{"formula": "Nb3Re2Sb2", "sg": "I4/mmm", "xc": "r2SCAN", "density ρ [g/cm^3]": 10.36, "decomposition energy (negative if stable) [meV atom⁻¹]": 158, "cohesive energy per atom [eV per atom]": 5.82, "DOS(E_F) [per eV per atom]": 0.70}
{"formula": "CrAs (chromium arsenide)", "sg": "P63/mmc", "xc": "r²SCAN+rVV10", "density ρ [g/cm^3]": 6.38, "decomposition energy (negative if stable) [meV atom⁻¹]": -106, "cohesive energy per atom [eV per atom]": 3.82, "DOS(E_F) [per eV per atom]": 0.32, "lab value": "CrAs (B31 (MnP type), Pnma): density 6.81 g/cm³"}
{"formula": "KMo14Se4", "sg": "P4/mmm", "xc": "r2SCAN", "density ρ [g/cm^3]": 8.09, "decomposition energy (negative if stable) [meV atom⁻¹]": 214, "cohesive energy per atom [eV per atom]": 4.88, "DOS(E_F) [per eV per atom]": 0.49}
{"formula": "AuCu3-type YIn3", "sg": "Pm-3m", "xc": "r2SCAN", "density ρ [g/cm^3]": 7.33, "decomposition energy (negative if stable) [meV atom⁻¹]": -96, "cohesive energy per atom [eV per atom]": 3.36, "DOS(E_F) [per eV per atom]": 0.49}